{"compound": "Mg2 S1 Te3 Zn2", "space_group": "Cm", "system": "(0 1 0) face, 8.5 Å thick", "method": "DFT-PBE", "calculated smallest direct gap [eV]": 2.303}
{"compound": "ditantalum pentoxide", "space_group": "Cmmm", "system": "(1 1 0) face, 3.7 Å thick", "method": "optB88-vdW", "remark": "doubtful: it includes the strain energy of another functional's geometry", "surface energy [J/m2]": 0.8}
{"compound": "CrZn2Te3", "space_group": "Imm2", "system": "(010) surface, 13.2 Å film", "method": "DFT-PBE", "mean distance to the nearest neighbour [Å]": 2.645, "distance between the film's outermost nuclei [Å]": 11.46, "shortest distance between two atoms [Å]": 2.602}
{"compound": "Au3In", "space_group": "Pmmn", "method": "DFT-PBE", "formation energy [eV/atom]": -0.1}
{"compound": "Fe3 Mn1", "space_group": "Cmmm", "system": "(0 1 0) face, 3.9 Å thick", "method": "optB88-vdW", "remark": "doubtful", "work function [eV]": 4.7}
{"compound": "Au1 Ni2 Sn1", "space_group": "Fm-3m", "system": "(1 1 0) face, 4.4 Å thick", "method": "DFT-PBE", "surface energy [J/m2]": 1.0}
{"compound": "As1 Nb1 P1 Ta1", "space_group": "Imm2", "system": "(0 1 0) face, 6.8 Å thick", "method": "rev-vdW-DF2", "density of states within about 0.2 eV of the Fermi level [states/eV per atom]": 0.596}
{"compound": "Mo1 S2 Ta1 Te2", "space_group": "P-6m2", "system": "Ga_Mo, 1/4 substitution", "method": "DFT-PBEsol", "remark": "doubtful: it includes the strain energy of another functional's geometry", "substitution energy [eV]": 3.3}